First-principles data

Within TASK, Ba3SrRh2O9 (space group P-3m1, No. 164) is found to have a mean density of states in a window of roughly ±0.4 eV centred on EF of 0.336 states/eV per atom, a spin polarization P close to the Fermi level of -94.44 % and a highest spin magnetic moment among all atomic sites of 1.157 Bohr magnetons.
CoNiAgAl3 (space group I4/mmm) (I4/mmm order with 80% unlike pairs) was studied in HSE06, where its mean density of states in a window of roughly ±0.4 eV centred on EF equals 0.357 states/eV per atom.